We ran r2SCAN on GaAs (F-43m, #216) (fully relaxed (001)[110] shear deformation) and found that its interatomic distance of the most elongated Ga-As neighbor pair at 0% applied shear strain is 2.455 angstrom, its interatomic distance of the most elongated Ga-As neighbor pair at 1.4% applied shear strain is 2.463 angstrom, its interatomic distance of the most elongated Ga-As neighbor pair at 3.5% applied shear strain is 2.475 angstrom, its interatomic distance of the most elongated Ga-As neighbor pair at 7% applied shear strain is 2.497 angstrom, its interatomic distance of the most elongated Ga-As neighbor pair at 10.5% applied shear strain is 2.522 angstrom and its interatomic distance of the most elongated Ga-As neighbor pair at 14% applied shear strain is 2.549 angstrom.